Crystal  Symmetry  Case  Method  Result
BeMg₂SeTe₂  Imm2  -  r²SCAN  hole mass (harmonic mean over directions) 0.692 m_e
ordered Sn₀.₅Ge₁.₅Pb₃  I-4m2  -  r²SCAN  volume 35 Å³ per atom
CoAl  R-3m  -  WC  density of states within about 0.2 eV of the Fermi level 0.963 states/eV per atom; mean Fermi velocity 3.284 10⁵ m/s; spin polarisation near the Fermi level -23.15 %; largest spin moment on one atom 0.617 μB; energy relative to the P213 structure 196.3 meV/atom
Co₆GaAl₅  Cmmm  -  r²SCAN  density of states within about 0.4 eV of the Fermi level 0.472 states/eV per atom
Cs₂SiH₆  Fm-3m  +1% uniaxial strain along [001]  HSE06  volume 17 Å³ per atom
AuAlSiSe₄  I-4  -  PBEsol  mean electron mass 0.16 electron masses
GeSiO3  P2/c  -  SevenNet-0 (machine-learned potential)  energy of formation -2.2 eV per atom
Ta₅Nb₂  I4/mmm  -3% biaxial strain in the (001) plane  PBEsol  energy relative to the unstrained cell 29.17 meV/atom; mean in-plane stress, positive in tension -8.740 GPa
TiNb₂Si₂C₅  P3m1  -  vdW-DF2  volume 13 Å³ per atom
Zr₅Mo  Cmmm  at 16 GPa  r²SCAN  volume 19 Å³ per atom
Gd₄SnPTe₂  P2/m  P2/m order with 46% unlike pairs  HSE06  net moment 3.6 μB per atom
CdPb₂ZnO₄  Imm2  -  r²SCAN  volume 19 Å³ per atom